First-principles data

initially clean Al(100) with 3.1 Cl atoms added per nm², recoil ejection of AlCl from the surface, kick along the outward normal to the group fragment of 1 Al and 1 Cl as a whole, which has 1 Al-Al and 2 Al-Cl bonds to the surface and whose Al lies 1.87 Å below the highest atom, 1.27 nm² cell at 0 K | DFT (r2SCAN) (remark: this method missed its lab check on differences between elements' cohesive energies) | frozen-atom removal energy (to take neutral fragment of 1 Al and 1 Cl far away with every atom frozen): 3.01 eV
H/Ge(001)-(2×1), H-covered everywhere but the reaction site, reaction SnH2* → Sn* + H2(g) (elimination from an adsorbed fragment; the group's H leaves with one of its own H atoms) bridging neighbouring atoms of two dimers in one row (Ge and Ge), 2.56 nm² slab cell | RPBE//r²SCAN+rVV10 (remark: not checked against measurements; includes a rearrangement after desorption) | desorption energy of the gaseous product: -0.40 eV